First-principles data

Task: estimate the r2SCAN result for K2Ca2NClF2 [R-3m].
Answer: atomic volume 18.8 Å^3/atom

Task: estimate the r2SCAN+U result for CuRuO4 [Cmmm].
Answer: atomic volume 10.2 Å^3/atom

Task: estimate the r2SCAN+rVV10 result for YMg3AsP2 [P21/m].
Answer: atomic volume 21.1 Å^3/atom

Task: estimate the r2SCAN result for RhF2 [P21/c].
Answer: atomic volume 13.1 Å^3/atom

Task: estimate the r2SCAN result for TmSc3O6 [C2].
Answer: atomic volume 12.4 Å^3/atom

Q: What does HSE06 give for Cs6MgGe6Si2 [Fmm2]?
A: The atomic volume is 37.9 Å^3/atom.

Task: estimate the r2SCAN+U result for ZnMn3O4 [Pmm2].
Answer: atomic volume 12.9 Å^3/atom

Q: What does r2SCAN+rVV10 give for GaTiSbO6 [P-31c]?
A: The atomic volume is 10.3 Å^3/atom.